DFT (r2SCAN) gives the (11-21) Hf2NbMn8Al surface (P3m1, trigonal) a surface formation energy of 2.07 J m-2.

r2SCAN+rVV10 gives the (10-12) surface of LiBaSb (P63/mmc) a surface formation energy of 0.68 J m-2.

DFT (r2SCAN) predicts that the (111) surface of Pd2Ge (I4/mmm) has a surface formation energy of 1.14 J m-2.

r2SCAN+rVV10 gives the (010) MgCd2TeSe2 surface (Cmc2_1, orthorhombic) a surface formation energy of 0.42 J m-2.

r2SCAN+rVV10 predicts that the (11-26) Na2Pb3Br8 surface (R-3m, rhombohedral) has a surface formation energy of 0.26 J m-2.

r2SCAN+rVV10 gives the (114) BaZnAsF surface (P4/nmm, tetragonal) a surface formation energy of 0.79 J m-2.

r2SCAN+rVV10 predicts that the (001) TiTa6W5 surface (Immm, orthorhombic) has a surface formation energy of 3.21 J m-2.

DFT (r2SCAN) predicts that the (10-11) Gd2Ni3Si surface (P6_3/mmc, hexagonal) has a surface formation energy of 1.45 J m-2.